Calculated properties

| crystal | space group | method | result |
|---|---|---|---|
| CaBe$_4$CN$_2$ | P4/mmm, No. 123 | r2SCAN | G 99 GPa; Young modulus 249 GPa |
| hexagonal YPO$_4$ | - | DD-r2SCANH with spin-orbit coupling | E$_g$^dir − E$_g$ (DD-r2SCANH) 0.00 eV |